Calculated properties

* gas-phase PtH(CH$_{3}$)(CO)$_{2}$ + BH$_{3}$ ligand-exchange product complex before dissociation into PtH$_{2}$(CO)$_{2}$ and BH$_{2}$CH$_{3}$, singlet: r2SCAN-D4//ωB97X-D3(BJ) (remark: not checked against measurements) H − H(separated reactants) at 298 K -118.2 kJ mol⁻¹
* intermediate of the gas-phase ligand exchange Cu(P(CH3)3)Cp + Al(CH3)3 → Cu(P(CH3)3)(CH3) + Al(CH3)2Cp, singlet, with both the old and the new bonds: ωB97M-V//ωB97X-D3(BJ) (remark: not checked against measurements) H − H(separated reactants) at 298 K -52.7 kJ mol⁻¹